{"compound": "Mo5S2Se4Te4", "space_group": "P3m1", "method": "rev-vdW-DF2", "volume [Å³ per atom]": 21.7}